DFT results

A surface Ta atom (bonded to 5 N, and to O of the adsorbate; 0.1 Å below the adsorbate-free surface's top heavy atom; Ta-N 1.96 to 2.72 Å, Ta-adsorbate O 1.92 Å) beside reacted O3 (split into 3 × O (on Ta)) on clean (100) facet of the cubic polymorph of TaN (distorted structure) (adsorbed at a surface density of 0.65 × 10¹⁴ per cm²) was studied in PBEsol ΔSCF on r2SCAN+rVV10 geometries (remark: its lab check passed, but had no case like this; the thin slab distorts; the surface is metastable, as it has a lower form; the slab is probably too thin, so it may be 0.4 eV off; its calibration, in a metal, may not carry over; other products may be lower), where its Fermi-referenced Ta 4f7/2 XPS binding energy calibrated to a single measured peak equals 24.02 eV.